r²SCAN+D4 predicts that ordered Cd₀.₆Zn₀.₂Hg₀.₂Se₀.₆Te₀.₄ [No. 8] (remark: doubtful: it includes the strain energy of another functional's geometry) has an energy of mixing from Cd3Zn2Se3Te2 and Cd3Hg2Se3Te2 in the Cm structure of -1.542 meV/atom.